Within PET-OMat-S+D3(BJ) (machine-learned potential), rhombohedral Sr₂PtSe (strontium platinum selenide) (space group R3̄m, No. 166) is found to have an elastic constant C44 of 35.97 GPa, a ν (Hill average) of 0.266, a longitudinal wave velocity of the polycrystalline aggregate of 3.490 km/s, a polycrystalline shear wave velocity of 1.972 km/s and an elastic Debye temperature θ_D of 212.2 K.

Within MACE-MPA-0 (machine-learned potential), tetragonal Y₂NiN₂ (yttrium nickel nitride) (space group I4/mmm, No. 139) is found to have an elastic constant C44 of 57.37 GPa, a ν (Hill average) of 0.267, a longitudinal wave velocity of the polycrystalline aggregate of 6.458 km/s, a polycrystalline shear wave velocity of 3.642 km/s and an elastic Debye temperature θ_D of 496.0 K.

Within MACE-MPA-0 (machine-learned potential), tetragonal intermetallic Mn₄Co₃Ni (space group P4/mmm, No. 123) is found to have an elastic constant C44 of 134.6 GPa, a ν (Hill average) of 0.268, a longitudinal wave velocity of the polycrystalline aggregate of 6.141 km/s, a polycrystalline shear wave velocity of 3.456 km/s and an elastic Debye temperature θ_D of 498.9 K.

rhombohedral RbCd₂BO₃Br₂ (space group R32, No. 155) was studied in SevenNet-l3i5 (machine-learned potential), where its elastic constant C44 equals 4.82 GPa, its ν (Hill average) equals 0.326, its longitudinal wave velocity of the polycrystalline aggregate equals 3.073 km/s, its polycrystalline shear wave velocity equals 1.562 km/s and its elastic Debye temperature θ_D equals 169.6 K.

Within PET-OMAD-S (machine-learned potential), tetragonal intermetallic HfRh₂Pd (space group P4/mmm, No. 123) is found to have an elastic constant C44 of 135.9 GPa, a ν (Hill average) of 0.291, a longitudinal wave velocity of the polycrystalline aggregate of 5.151 km/s, a polycrystalline shear wave velocity of 2.799 km/s and an elastic Debye temperature θ_D of 377.6 K.

hexagonal Cu₂AsTe (space group P6̄m2, No. 187) was studied in MACE-MPA-0 (machine-learned potential), where its elastic constant C44 equals 15.06 GPa, its ν (Hill average) equals 0.401, its longitudinal wave velocity of the polycrystalline aggregate equals 3.806 km/s, its polycrystalline shear wave velocity equals 1.548 km/s and its elastic Debye temperature θ_D equals 197.2 K.

Within PET-MAD-S 1.6 (machine-learned potential), rhombohedral NaRhS₂ (sodium rhodium sulfide) (space group R3̄m, No. 166) is found to have an elastic constant C44 of 34.92 GPa, a ν (Hill average) of 0.269, a longitudinal wave velocity of the polycrystalline aggregate of 5.274 km/s, a polycrystalline shear wave velocity of 2.963 km/s and an elastic Debye temperature θ_D of 377.4 K.

Within PET-OMat-S (machine-learned potential), tetragonal LaAu₂ZnGe (lanthanum gold zinc germanide) (space group I4̄m2, No. 119) is found to have an elastic constant C44 of 24.95 GPa, a ν (Hill average) of 0.423, a longitudinal wave velocity of the polycrystalline aggregate of 3.211 km/s, a polycrystalline shear wave velocity of 1.172 km/s and an elastic Debye temperature θ_D of 142.4 K.

rhombohedral LiRuSb₂O₆ (space group R3, No. 146) was studied in SevenNet-l3i5 (machine-learned potential) (remark: doubtful: it relaxed to a cell whose proportions differ from the given one's by over 8%), where its elastic constant C44 equals 29.76 GPa, its ν (Hill average) equals 0.296, its longitudinal wave velocity of the polycrystalline aggregate equals 4.537 km/s, its polycrystalline shear wave velocity equals 2.440 km/s and its elastic Debye temperature θ_D equals 343.1 K.

Ga2Al2P3Sb (space group P3m1) was studied in GFN1-xTB (tight binding), where its elastic constant C44 equals 17.75 GPa, its ν (Hill average) equals 0.322, its calculated Vickers hardness (empirical relation) equals 4.120 GPa, its longitudinal wave velocity of the polycrystalline aggregate equals 5.309 km/s, its polycrystalline shear wave velocity equals 2.723 km/s and its elastic Debye temperature θ_D equals 319.2 K.

L10 NiPd (space group P4/mmm, No. 123) was studied in HSE06, where its elastic constant C44 equals 120.5 GPa and its maximum spin magnetic moment on a single atom equals 1.333 μB.

Within MACE-MPA-0 (machine-learned potential), Rb4Se3S (space group P3m1) is found to have an elastic constant C44 of 8.28 GPa, a ν (Hill average) of 0.275, a longitudinal wave velocity of the polycrystalline aggregate of 2.805 km/s, a polycrystalline shear wave velocity of 1.563 km/s and an elastic Debye temperature θ_D of 152.8 K.

hexagonal Rb₂AgAuTe₂ (rubidium silver gold telluride) (space group P6̄m2, No. 187) was studied in PET-MAD-S 1.6+D3(BJ) (machine-learned potential), where its elastic constant C44 equals 14.47 GPa, its ν (Hill average) equals 0.261, its longitudinal wave velocity of the polycrystalline aggregate equals 2.946 km/s, its polycrystalline shear wave velocity equals 1.675 km/s and its elastic Debye temperature θ_D equals 172.9 K.

tetragonal TiMoN (titanium molybdenum nitride) (space group P4/nmm, No. 129) was studied in PET-MAD-S 1.6 (machine-learned potential), where its elastic constant C44 equals 110.4 GPa, its ν (Hill average) equals 0.271, its longitudinal wave velocity of the polycrystalline aggregate equals 7.420 km/s, its polycrystalline shear wave velocity equals 4.160 km/s and its elastic Debye temperature θ_D equals 606.5 K.

hexagonal LiCaP (lithium calcium phosphide) (space group P6̄2m, No. 189) was studied in PET-MAD-S 1.6+D3(BJ) (machine-learned potential), where its elastic constant C44 equals 51.53 GPa, its ν (Hill average) equals 0.174, its longitudinal wave velocity of the polycrystalline aggregate equals 6.938 km/s, its polycrystalline shear wave velocity equals 4.358 km/s and its elastic Debye temperature θ_D equals 535.3 K.

Within PET-MAD-S 1.6 (machine-learned potential), BaMg2AuZn (space group I4mm) is found to have an elastic constant C44 of 22.34 GPa and a ν (Hill average) of 0.331.